[MS2] BiZrSc (I4/mmm, No. 139): calculated band gap = 0.00 eV
[SCAN0] Al7GaP2As6 (Pmm2): calculated band gap = 2.79 eV
[r2SCAN+SOC] Pt6Sc2B (Fm-3m, No. 225): calculated band gap = 0.00 eV
[HSE] NiAu5As (P4/mmm, No. 123): calculated band gap = 0.00 eV
[r²SCAN] CuMn4Hf5 (P4/mmm, No. 123), under uniaxial strain of -1.2% in the [110] direction: calculated band gap = 0.00 eV
[HSE] SnAu2In2 (P3m1, No. 156): calculated band gap = 0.00 eV
[HSE] Al2Pt4MnV (P4mm, No. 99), [100], [001] shear strain component = +1.5%: calculated band gap = 0.00 eV
[r2SCAN+SOC] Al5Cu2Ni2Rh (P4mm, No. 99), (001)-plane biaxial strain: -0.5%: calculated band gap = 0.00 eV
[HSEsol] carbon ditelluride (Pbcn, No. 60), (001)-plane biaxial strain: -0.8%: calculated band gap = 1.46 eV
[HSE06@PBE] Mg2PbGeO4 (Cm): calculated band gap = 2.47 eV
[LDA] Co6PtPd (P4/mmm), +1.2% uniaxial strain along [110]: calculated band gap = 0.00 eV
[rev-vdW-DF2] VZr2S4Te2 (Cm, No. 8): calculated band gap = 0.00 eV
[revM06] Li2HgGeS3Se (Cm): calculated band gap = 4.12 eV
[HSE] SnCdTi6 (Pmm2, No. 25): calculated band gap = 0.00 eV
[GGA-PBEsol] BaIr2In5 (Immm): calculated band gap = 0.00 eV
[HSE] Pb4STe3 (R-3m), +3% biaxial strain in the (0001) plane: calculated band gap = 0.71 eV
[r²SCAN] TiCu (Pm-3m, No. 221), with the lattice vectors of CuHf: calculated band gap = 0.00 eV
[rVV10] CrTe5 (Cmcm): calculated band gap = 0.00 eV
[HSE] Bi2SbS2 (C2/m, No. 12): calculated band gap = 0.70 eV
[HSE] ordered Ba0.25Sr0.75O (Cmmm, No. 65): calculated band gap = 4.19 eV
[GW (G0W0@PBEsol)] C4H4O2 (P2_1, No. 4), (001)-plane biaxial strain: +2%: calculated band gap = 6.84 eV
[PBEsol+DMFT] B11 TiAu (P4/nmm), +0.8% uniaxial strain along [001]: calculated band gap = 0.00 eV
[B3LYP] B20 cobalt monosilicide: calculated band gap = 0.53 eV
[HSE] K3ScF6 (I4/m): calculated band gap = 8.54 eV
[GGA-PBEsol] In2KTlO2 (Cm, No. 8), 8 GPa: calculated band gap = 0.00 eV
[HSE] Rb4O8ICl3 (Imm2, No. 44), under uniaxial strain of +2% in the [010] direction: calculated band gap = 3.11 eV
[rSCAN] C6H8Cl2N2Ni (P2/c, No. 13): calculated band gap = 1.08 eV
[HSE12s] InZn2Gd2 (P4/mbm, No. 127), with the lattice vectors of Gd2Cu2In: calculated band gap = 0.00 eV
[r²SCAN] cesium cobalt trichloride (P6_3/mmc, No. 194), (0001)-plane biaxial strain: +0.75%: calculated band gap = 0.70 eV
[HSE] scheelite-type lutetium orthovanadate, (110)-plane biaxial strain: -1.2%: calculated band gap = 4.06 eV; vs experiment: unstrained LuVO4 (I41/amd): band gap = 3.8 eV (single crystal)
[r2SCAN+D3(BJ)] Sb8Se5STe6 (Cm, No. 8): calculated band gap = 0.47 eV
[GGA-PBEsol] ordered Hg0.25Cd0.75S (R3m, No. 160): calculated band gap = 0.43 eV